DFT results

Q: What does r2SCAN+rVV10 give for monoclinic HfO2, space group P21/c, with Lu on 3.12% and Ta on 3.12% of cation sites (fully relaxed Hf30LuTaO64 supercell, one special quasi-random structure)?
A: The average Bader charge of Lu is 2.21 e, the average Bader charge of Hf is 2.72 e, the average Bader charge of Ta is 3.04 e and the average Bader charge of O is -1.36 e.